RPA@PBEsol//r²SCAN+rVV10 predicts that SiMe3Cl adsorbed on amorphous HfO2 with 6.7 OH per nm² (molecularly adsorbed at 0.84 per nm²) (remark: not checked against measurements; one small patch, and a learned potential made the glass) has a binding energy to the surface (negative if bound) of -0.64 eV. r²SCAN molecular dynamics predicts that the recoil ejection of F from the surface of (100)-oriented Si slab with a 2×1 reconstruction and every dimer atom singly terminated by F (kick 50° from the outward normal at a random open azimuth to the F atom, which has 1 F-Si bond to the surface and is outermost, 1.18 nm² cell at 0 K) (remark: this method missed its lab check on differences between elements' cohesive energies) has a threshold recoil energy of 8.75 eV and a recoil threshold in units of the frozen-atom removal energy of 1.53. r²SCAN+rVV10 gives a surface Ru atom (bonded to H and 9 Ru; level with the adsorbate-free surface's top heavy atom; one of 2 alike) beside the adsorbed product of the step Cu(acac)2 → Cu(acac)* + acac* on bare Ru(0001) surface (areal coverage of 0.99 per square nanometer) (remark: the product may have lower forms) a d(Ru–H) of 2.02 Å, a min. Ru-Ru bond distance of 2.56 Å and an upper end of the Ru–Ru bond-length range of 2.76 Å. PBEsol ΔSCF on r²SCAN geometries gives Al on C's site next to a vacancy of C in C [Fd-3m] (charge -3, atom: C with 3 C at 1.51 to 1.52 Å and 1 Al at 2.00 Å, 2.0 Å from the defect) (remark: such values missed their lab check) a change in carbon 1s binding energy from its perfect-crystal value of -4.74 eV. ωB97M-V//ωB97X-D3(BJ) predicts that the gas-phase dissociative ionization e⁻ + GeH3(vinyl) → GeH3⁺ + C2H3 + 2 e⁻ (remark: not checked against measurements) has a thermochemical threshold E_th(0 K) of 11.52 eV. LAK on r²SCAN geometries predicts that a Ga atom (bonded to 5 O at 1.85 to 2.02 Å) in amorphous In-Ga-Zn oxide (In:Ga:Zn = 2:1:1) (defect-free, quenched sample 2) (remark: such values missed their lab check; a learned potential made the glass) has a gallium-71 quadrupolar coupling C_Q of 7.6 MHz. DFT (LDA) gives rutile TiO2 with 1 Al for Ti and 1 F for O in 8 formula units (lowest arrangement found, (110) film clamped to the lattice of RuO2, space group Cm, the ideal rutile cell's axes a ≤ b) (remark: the same calculation in PBEsol on the r2SCAN+rVV10 structure missed its lab check) an optical dielectric constant along the a axis of 6.62, a high-frequency dielectric constant along b of 6.62 and an ε_∞ (E ∥ c) of 7.24. ωB97X-D3(BJ) gives gaseous TiH2Cl⁺ (triplet, rearranged, cation of: chlorodihydridotitanium) a shortest titanium–hydrogen distance of 2.119 Å and an internuclear separation R(Ti–Cl) of 2.175 Å. RPBE//r²SCAN+rVV10 predicts that the reaction Mo(CO)6 → Mo(CO)5* + CO (neutral ligand's displacement) on β-Si₃N₄(0001) bearing 6.0 NH₂ groups and 6.0 NH groups per nm² (periodic surface cell, 1.50 nm²) (remark: not checked against measurements) has a ΔE‡ (from the adsorbed state) of 1.73 eV, a ΔE‡ measured from the infinitely separated reactants of 1.98 eV, an E_b,rev referenced to the adsorbed products of 0.68 eV and an E_a,overall incl. desorption (largest energy increase from any state to a later one) of 1.98 eV. DFT (r2SCAN) gives a Ga atom (neighbours O at 1.83, 1.84 and 1.85 Å; H at 1.61 Å; nearest metal Ga at 2.91 Å; 1.61 Å from the defect) at an O vacancy holding one H (charge +1; as H on metal; the missing O was bonded to 3 Ga; nearest metals Ga at 1.7 Å, Ga at 1.9 Å, Ga at 2.1 Å, Ga at 3.3 Å and Ga at 3.4 Å) in amorphous Ga₂O₃ (remark: such values missed their lab check; a learned potential made the glass) a gallium-71 quadrupolar coupling C_Q of 6.6 MHz and an electric field gradient asymmetry parameter of 0.46. r²SCAN-D4/SMD//B3LYP-D4 with no outer waters and a literature proton hydration energy predicts that the acid dissociation [PtCl₂(OH)₂(H₂O)₂] ⇌ [PtCl₂(OH)₃(H₂O)]⁻ + H⁺ in water (remark: the same calculation in ωB97M-V/SMD missed its lab check; the method's mean absolute error on like measurements is 4.0 log units) has an ionisation constant pKa at 25 °C of 2.6. DFT (r2SCAN) predicts that a zinc substitutional on silicon in 3C-silicon carbide [F4̄3m, cubic] (charge state -2) has an on-site IFC of Zn (isotropic) of 13.1 eV/Å². RPBE//rev-vdW-DF2 predicts that the reaction Cu(cyclo[CCH2CH2CHCHCH2CH2CH])* → Cu* + cyclo[CCH2CH2CHCHCH2CH2CH]* on Al-terminated θ-CuAl2(001) (remark: the surface itself rearranges; the saddle has no imaginary mode on a rigid slab) has an activation barrier relative to the adsorbed reactant of 0.34 eV. HSE06 on r²SCAN+rVV10 geometries gives monoclinic P21/c Hf₀.₅Zr₀.₅O₂ with 3.12% cation-site Ba doping and 1.56% of O sites vacant for charge compensation (in-plane lattice fixed to the polar phase's (111) plane at 0% biaxial strain, most stable orientation of this phase, one Zr₁₆Hf₁₅BaO₆₃ special quasirandom structure) (remark: not checked against measurements; the monoclinic phase is strongly distorted) a calculated E_g (counting any defect levels) of 5.18 eV. HISS predicts that the nitrogen-on-oxygen substitutional defect in amorphous indium-gallium-zinc oxide (In:Ga:Zn molar ratio of 3:1:2) (original O-site coordination: 1 Ga + 3 In at 1.95, 2.08, 2.19 and 2.27 Å, respectively) (remark: a learned potential made the glass; not checked against measurements, and a related check on crystals missed; a single hole may be bound too weakly; one site in one model) has a (1+/0) charge transition level below the CBM of 0.58 eV, a (0/1-) charge transition level below the CBM of 1.33 eV, a (1+/0) charge transition level above the VBM of 2.60 eV and a (0/1-) charge transition level above the VBM of 1.85 eV. DFT (r2SCAN) gives the 15 O atoms (those within 4 Å of the defect) at an O vacancy holding two H (charge 0; as two H on metals; the missing O was bonded to 2 In, 1 Ga and 1 Zn; nearest metals Ga at 1.7 Å, Zn at 2.1 Å, In at 2.5 Å, In at 2.8 Å and Ga at 2.9 Å) in amorphous InGaZnO4 of low density (5.53 g/cm³) (remark: not checked against measurements; a learned potential made the glass) an average defect-induced change in the initial-state O 1s binding energy of the same atoms of -0.10 eV.